First-principles data

Q: What does PBEsol give for a sheet of Hf2Zr2S5Te3?
A: The WF is 5.17 eV.

Task: estimate the r²SCAN result for Cu$_{2}$Ba$_{3}$Si$_{4}$(001) (C2/m, #12) (8.7 Å film).
Answer: WF 3.01 eV

Q: What does HSE06 give for a free-standing 2D crystal of OsKOBr$_{4}$ (remark: doubtful: this k-mesh is coarse for a metal)?
A: The WF is 6.76 eV.

Task: estimate the TASK result for Cd$_{2}$Hg(001) (I4/mmm, #139) (4.3 Å film) (remark: doubtful).
Answer: WF 4.20 eV

Q: What does HISS give for Ga$_{2}$IrSr$_{2}$(010) (C2/m, #12) (6.5 Å film)?
A: The WF is 3.30 eV.

Q: What does r²SCAN give for the (001) surface plane of PdPS (palladium phosphide sulfide) (P2$_{1}$3, #198) (8.7 Å film)?
A: The WF is 5.31 eV.

Q: What does optB88-vdW give for the (001) surface of NiHfAs2 (Pnma) (19.4 Å film)?
A: The WF is 4.80 eV.

Task: estimate the PBEsol result for WV$_{2}$B$_{6}$(10$\bar{1}$0) (P6/mmm, #191) (13.6 Å film).
Answer: WF 5.36 eV

Q: What does LDA give for AlMnB(010) (C2/m, #12) (4.4 Å film)?
A: The WF is 4.60 eV.

Task: estimate the PBEsol result for Sn substituting for Sb in a sheet of Cu2Sb2S5 (1 in 8).
Answer: WF 5.77 eV

Task: estimate the OFR2 result for a (110)-oriented film of InNbZr$_{2}$ (about 12 Å thick).
Answer: WF 4.20 eV

Q: What does PBEsol give for SnPd$_{4}$Sc$_{2}$Mg(11$\bar{2}$0) (R$\bar{3}$m, #166) (11.4 Å film)?
A: The WF is 4.01 eV.

Q: What does HSEsol give for AgAuMg$_{2}$Ba(100) (I4mm, #107) (4.5 Å film)?
A: The WF is 2.91 eV.

Task: estimate the HSE06 result for Pd$_{2}$Ca$_{2}$Ge(100) (C2/c, #15) (9.4 Å film).
Answer: WF 2.92 eV

Task: estimate the TM result for AgAuScY(110) (P4mm, #99) (9.7 Å film).
Answer: WF 3.48 eV

Task: estimate the HSE06 result for a (10$\bar{1}$0)-oriented film of Zn$_{2}$Cu$_{7}$ (about 12 Å thick, with Ni for the outermost Cu) (remark: doubtful).
Answer: WF 4.53 eV